Task: estimate the r2SCAN meta-GGA result for Al2MoC2 (space group P-6m2).
Answer: density 4.915 g/cm³, mean distance to the nearest neighbour 2.060 Å, lattice constant a 3.097 Å, lattice constant c 14.15 Å and mean distance from the Al site to its first shell of neighbours 2.136 Å

Q: What does r2SCAN meta-GGA give for TaTi<sub>3</sub>C<sub>2</sub>V<sub>2</sub> (space group Pmm2)?
A: The density is 6.605 g/cm³, the mean distance to the nearest neighbour is 2.267 Å, the lattice constant a is 2.878 Å, the lattice constant b is 5.525 Å, the lattice constant c is 7.121 Å and the mean distance from the V site to its 10 nearest neighbours is 2.852 Å.

Q: What does r2SCAN meta-GGA give for In<sub>3</sub>S (space group Imm2)?
A: The density is 5.878 g/cm³, the mean distance to the nearest neighbour is 2.665 Å, the lattice constant b is 10.76 Å and the mean distance from the S site to its 10 nearest neighbours is 3.360 Å.

When NiSi2 (cubic, Fm-3m) is measured, the density is 4.8 g/cm³ (calculated from X-ray lattice constants).
Task: estimate the r2SCAN meta-GGA result for NiSi2 (space group C2/m).
Answer: density 4.901 g/cm³, mean distance to the nearest neighbour 2.306 Å, lattice constant a 7.757 Å, lattice constant b 3.552 Å, lattice constant c 6.687 Å and β of the conventional cell 122.3 °